Calculated properties

Task: estimate the GFN1-xTB (tight binding) result for ordered WSe1.75Te0.25 (P3m1) (remark: without LO-TO splitting).
Answer: highest optical phonon frequency at Γ 311 1/cm

Task: estimate the LAK result for Sr2BiNbO6 (P4/mmm).
Answer: theoretical min. direct gap 0.873 eV

Task: estimate the rev-vdW-DF2 result for ordered SnSe0.5Te0.5 (Amm2) (-3% biaxial strain in the (001) plane).
Answer: longest Te bond length in the first coordination shell 3.031 angstrom and out-of-plane strain ε_⊥ for the (001) orientation 0.579 %

Q: What does revTPSS give for W4S3Se5 (P3m1) (-2% biaxial strain in the (0001) plane)?
A: The m_h* (harmonic average over directions) is 1.040 m₀.

Task: estimate the PBE+D3(BJ) result for ordered In0.75Ga0.25Te (Cm).
Answer: density 5.671 g/cc, average nearest-neighbor distance 2.739 angstrom, a-axis length 17.35 angstrom, lattice parameter b 4.263 angstrom, c 7.392 angstrom and interaxial angle β in the conventional cell 98.08 deg

Q: What does PBE give for Sr2GaTaO6 (I4/m) (remark: without LO-TO splitting)?
A: The highest optical phonon frequency at Γ is 807 1/cm.

Q: What does GW (G0W0@PBE) give for PbSi3C4 (Pmm2)?
A: The theoretical min. direct gap is 1.746 eV.

Task: estimate the r2SCAN result for Mg5ZnS6 (C2/m) (-2% uniaxial strain along [100]).
Answer: longest S bond length in the first coordination shell 2.606 angstrom and average strain perpendicular to the loading direction 0.438 %